Computed values

formula  symmetry  system  theory  remark  result  measured
CdZnGa4O8  F-43m  -1.2% uniaxial strain along [110]  DFT (PBEsol)  doubtful  hole effective mass (harmonic mean over directions) 1.905 m_0  -
DyLiS2  R-3m  -  PET-OMat-S (machine-learned potential)  -  mean atomic volume 20.4 Å³ per atom  -
InN4Sc2Y  I-4m2  -  PET-OMAD-S (machine-learned potential)  -  min. optical phonon freq. at Γ (imag. as negative) 131.0 cm^-1  -
Al2SSe  R3m  -  PET-OMAD-S+D3(BJ) (machine-learned potential)  -  mean atomic volume 21.8 Å³ per atom  -
As2Pd  C2/c  -  DFT-LDA  -  bulk modulus 97 GPa  -
Al3InN4  P3m1  -  DFT (PBEsol)  -  CBM effective mass 0.28 m_0  -
TeTl  I4/mcm  -  PET-OMat-S (machine-learned potential)  without LO-TO splitting  maximum zone-center phonon frequency (no LO-TO splitting) 140 cm^-1  -
cinnabar-type HgSe  -  -  DFT (PBEsol)  -  computed VBM–CBM gap 0.57 eV  HgSe (F-43m): band gap 0.0 eV (zero-gap material)
L12 NbRu3  Pm-3m  -1.6% isotropic strain within the (001) plane  PBE+D3(BJ)  -  min. optical phonon freq. at Γ (imag. as negative) 147.2 cm^-1  -
LiI  Fm-3m  -  DFT (PBE)  -  static relative permittivity 20.4  static permittivity 16.85
rhombohedral perovskite AlLaO3  -  +1% isotropic strain within the (11-20) plane  DFT-LDA  without LO-TO splitting  maximum zone-center phonon frequency (no LO-TO splitting) 763 cm^-1  -
BaHfO6SrZr  F-43m  -  r2SCAN meta-GGA  -  formation energy per atom -3.68 eV/atom  -